DFT results

When tin on the silicon site in B20 nickel monosilicide (25% Sn) is calculated with r2SCAN meta-GGA, the lattice constant a is 4.645 angstrom, the average nearest-neighbor distance at the 7-coordinate dopant site is 2.574 angstrom and the lattice volume change on a per-atom basis is 12.45 %.

When the (010) surface of Ba2TiS3Se [Immm] (9.8 Å film) is calculated with DFT (PBEsol), the conduction band minimum below the vacuum level is 3.94 eV.